Calculated properties

compound; symmetry; case; theory; density of states within about 0.2 eV of the Fermi level [states/eV per atom]; Drude plasma energy (mean over directions) [eV]; Drude plasma energy (in the basal plane) [eV]; Drude plasma energy (along c) [eV]; resistivity times mean free path, ρλ (mean over directions) [10⁻¹⁶ Ω m²]; resistivity times mean free path, ρλ (in the basal plane) [10⁻¹⁶ Ω m²]
PtCuAl₃; P3m1; in the NiCuAl₃ lattice; r2SCAN meta-GGA; 0.180; 5.600; 5.867; 5.023; 15.68; 14.42